Computed values

Compound; System; Functional; Remark; Ga 2p XPS binding energy shift vs. the mean over Ga atoms in the defect-free film [eV]
amorphous InGaZnO4; "Ga atom (with a share of the trapped electrons; neighbours O at 1.89 and 1.95 Å; H at 1.62 Å; nearest metal In at 2.61 Å; 1.59 Å from the defect) at an O vacancy holding one H (charge -1; as H on metal; the missing O was bonded to 1 In, 1 Ga and 1 Zn; nearest metals In at 1.5 Å, Ga at 1.6 Å, Ga at 2.6 Å, Ga at 3.5 Å and Ga at 3.6 Å)"; HSE06 ΔSCF on r2SCAN geometries; "not checked against measurements; a learned potential made the glass; the structure isn't a minimum in HSE06; metals trap two of the electrons, and in HSE06 such forms are almost never as stable as charge +1; without the cell's charged background, about 0.2 eV higher per unit of positive charge"; -0.58